{"compound": "elementary step Nb(CH3)3Cl2* → Nb(CH3)2Cl2* + CH3* over the Si termination of NbSi2(10-12) in the presence of preadsorbed iodine (5.2 atoms/nm²)", "system": "1.53 nm² cell", "method": "rev-vdW-DF2", "remark": "the layer rearranges into a higher form than its reference, and a lower one may exist", "Nb-C distance in the transition state (breaking bond) [Å]": 2.62, "magnitude of the transition state's imaginary frequency (rigid slab) [cm-1]": 47, "net Bader charge on the adsorbate in the transition state [e]": -1.35, "zero-point correction to the forward barrier [eV]": 0.06}